r2SCAN + T-matrix and Boltzmann transport gives antimony on the gallium site in rhombohedral ZnInGaO₄ (#160) (ordered model, neutral, 1e20 defects/cm³, 300 K, relaxation-time approximation) (remark: this method missed its lab check; the real, disordered material conducts heat much less well; rough, as an atom is too loosely held to be harmonic) a phonon frequency (below which 50% of the heat is carried) of 1.9 THz and a phonon mean free path (below which 50% of the heat is carried) of 64 nm.